Simulation summary

crystal  case  theory  remark  298 K reaction enthalpy [kJ/mol]
gas-phase oxygen transfer Ru(chd)(CO)2 + N2O → RuO(chd)(CO)2 + N2  chd: 1,3-cyclohexadiene  PBE0-D3(BJ)//ωB97X-D3(BJ)  the same calculation in ωB97M-V missed its lab check on transition metals' reaction enthalpies; a species has a lower, rearranged form  -90.2